Compound & Space group & Case & Method & Remark & Result & experiment \\
\hline
KLaTi$_2$O$_6$ & P4/mmm & - & r2SCAN & - & ΔE$_f$ -3.40 eV atom⁻¹ & - \\
Ba$_3$ZrTi$_2$O$_9$ & Pmm2 & biaxially strained by +2% in the (010) plane & LDA & - & CBM effective mass 0.71 m_e & - \\
Nb$_5$Co$_2$ & I4/mmm & - & HSEsol & - & calculated energy gap 0.00 eV & - \\
BaPbHgO$_2$Cl$_2$ & Cm & - & PBEsol & - & lowest zone-centre optic mode frequency (negative when imaginary) 52.90 cm⁻¹; ε$_∞$ (isotropic average) 4.463; orientationally averaged refractive index in the long-wavelength limit 2.113 & - \\
Mn$_2$FePb$_3$ & Cmmm & - & HSE06 & doubtful & mean atomic volume 23.5 Å³/atom & - \\
FeSi & P63/mmc & started as NiAs type & LDA & doubtful & net magnetization 0.00 Bohr magnetons per atom & FeSi (phase not stated): saturation moment per atom 0.1 μB (5 K, disordered alloy, per Fe atom, magnetisation measurements) \\
InGa$_5$AsSb$_5$ & P3m1 & uniaxial strain ε = +2.4% along [0001] & PBEsol0 & - & calculated energy gap 0.98 eV & - \\
skippenite (Bi$_2$Se$_2$Te) & - & biaxially strained by +1.5% in the (11$\bar{2}$0) plane & rev-vdW-DF2 & - & hole effective mass m$_h$* harmonically averaged over directions 0.228 m_e; elastic strain energy 2.685 meV per atom; half-trace of the in-plane stress tensor (compression negative) 0.914 GPa & - \\
RbTe & Pbam & - & HSE06@PBE & - & calculated energy gap 1.62 eV & - \\
YMn2C2 & I4/mmm & spin polarisation off & PBEsol & - & unit-cell edge length a 3.423 Å; cell length c 9.658 Å; mass density 6.540 g/cm³; mean nearest-neighbour distance 2.119 Å & - \\
LaY$_2$B$_6$ & R$\bar{3}$m & biaxially strained by +2% in the (0001) plane & r2SCAN & - & relative change in the (0001) interplanar spacing -1.429 % & - \\
PtAsS & P2$_1$3 & - & BEEF-vdW & - & density of electronic states g(E) within roughly 0.4 eV on either side of the Fermi level 0.471 states/eV per atom & - \\